Calculated properties

| Crystal | System | Functional | Remark | Result |
|---|---|---|---|---|
| gas-phase reaction AlEt3(AsH3) → AlEt3 + AsH3 | - | r²SCAN-D4//PBE0-D3(BJ) | this method missed its lab check | ΔH_diss(298 K) of the bond 36.3 kJ/mol |
| isolated neutral Mg–Tc diatomic system | lowest potential curve found, separated-atom asymptote set to zero | scalar-relativistic ωB97M-V | not checked against measurements | interaction energy at a separation of 1.8 Å 3.432 eV; interaction energy at a separation of 2 Å 1.420 eV; interaction energy at a separation of 2.2 Å 0.592 eV; interaction energy at a separation of 2.4 Å 0.116 eV |